Calculated properties

- low-density amorphous structure of InGaZnO<sub>4</sub> at 5.53 grams per cubic centimetre, O atom (neighbours Ga at 1.82 Å (which has 4 O), Zn at 1.99 Å (4 O), In at 2.09 Å (5 O)), pristine, quenched model 3, 1 eV broadening, energies calibrated against the measured ZnO peak: r2SCAN with half a core hole (remark: not checked against measurements; a learned potential made the glass) peak cross-section of the O K-edge absorption (1st of 3 peaks) 1.17 Mb, peak cross-section of the O K-edge absorption (2nd of 3 peaks) 0.88 Mb, peak cross-section of the O K-edge absorption (3rd of 3 peaks) 0.55 Mb